Q: What does TASK on r²SCAN geometries give for c-Ge (Fd-3m) at a substitutional V doping level of 3.4×10²⁰ cm⁻³ (atomic fraction 0.781%) (regularly spaced neutral dopants, constrained to the pristine r2SCAN cell, no SO coupling, CBM assigned to the L point) (remark: not checked against measurements)?
A: The Fermi level below the valence band edge (undoped host with as many holes in jellium) is 0.235 eV.

Task: estimate the DFT-r2SCAN result for a N<sub>C</sub>-S<sub>C</sub> pair in 4H-silicon carbide (P6<sub>3</sub>mc) (4H, q = +1, C site with 4 Si at 1.88–1.90 Å and C site with 4 Si at 1.89 Å) (remark: such values missed their lab check).
Answer: initial-state C 1s binding-energy shift from the perfect crystal (mean over 2 atoms 2.6 Å from the defect's centre) 0.62 eV, initial-state C 1s binding-energy shift from the perfect crystal (one atom 2.8 Å from the defect's centre) 0.35 eV, initial-state C 1s binding-energy shift from the perfect crystal (mean over 2 atoms 4.0 Å from the defect's centre) 0.34 eV, initial-state C 1s binding-energy shift from the perfect crystal (one atom 4.1 Å from the defect's centre) 0.60 eV and initial-state C 1s binding-energy shift from the perfect crystal (one atom 4.5 Å from the defect's centre) 0.23 eV